DFT results

Task: estimate the HSE result for the point defect Co_Si in SiN₁.₃₃₃ glass (site-to-site average) (remark: this method missed its lab check in oxides; a learned potential made the glass; only 1 of 6 sites gave a value).
Answer: E_t − E_V, vertical transition -1 → 0 0.13 eV and vertical CTL (-1 → 0) depth from the CBM 4.06 eV

Q: What does HSE give for interstitial Au in amorphous HfSiO4 (mean over sites) (remark: this method missed its lab check; a learned potential made the glass)?
A: The E_t − E_V, vertical transition +2 → +1 is 2.63 eV, the vertical CTL (+2 → +1) depth from the CBM is 3.32 eV, the E_t − E_V, vertical transition +1 → 0 is 5.67 eV and the vertical CTL (+1 → 0) depth from the CBM is 0.30 eV.

Task: estimate the HSE result for the point defect Ba_Si in Si₂N₂O glass (site-to-site average) (remark: this method missed its lab check in oxides; a learned potential made the glass; only 1 of 6 sites gave a value).
Answer: E_t − E_V, vertical transition -2 → -1 1.08 eV and vertical CTL (-2 → -1) depth from the CBM 3.54 eV

Q: What does HSE give for C on N's site in amorphous Si4O5N2 (mean over sites) (remark: this method missed its lab check in oxides; a learned potential made the glass; HSE06 spreads holes too much in silica)?
A: The E_t − E_V, vertical transition +1 → 0 is 4.46 eV, the vertical CTL (+1 → 0) depth from the CBM is 1.07 eV, the E_t − E_V, vertical transition 0 → -1 is 3.74 eV, the vertical CTL (0 → -1) depth from the CBM is 1.71 eV, the E_t − E_V, vertical transition -1 → 0 is 1.48 eV and the vertical CTL (-1 → 0) depth from the CBM is 3.98 eV.